DFT results

fcc Rh symmetric tilt Σ5 (310)/[001] GB with Nb solute, areal solute density 1/0.91 nm⁻² / r2SCAN (remark: this method missed its lab check) / solute segregation energy to the lowest-energy site from a substitutional site in bulk Rh (negative if bound): -0.23 eV